DFT results

According to HSE, ordered Mg0.5Hg0.25Zn0.25S (Cm) (-3% biaxial strain in the (010) plane) has a V/N of 22 A^3/atom.

At the PET-OMAD-S+D3(BJ) (machine-learned potential) level, the silver scandium selenide AgScSe2 (P3m1) shows a V/N of 22 A^3/atom.